binary-encounter-Bethe (BEB) theory on Hartree-Fock orbitals with an ωB97M-V threshold gives gaseous CaO (name: calcium monoxide) (remark: not checked against measurements) a peak value of the total electron ionisation cross-section Q_ion of 8.30 Å² and an electron energy at the peak of the ionisation cross section of 54 eV.
DFT-HSE06 predicts that wurtzite AlN doped with 25% B on the cation sites, with the dopants aligned in continuous columns along the c axis (stress-free, Al36B12N48 cell) (remark: not checked against measurements) has a unit-cell parameter a of 2.977 Å and a c-axis length of 4.746 Å.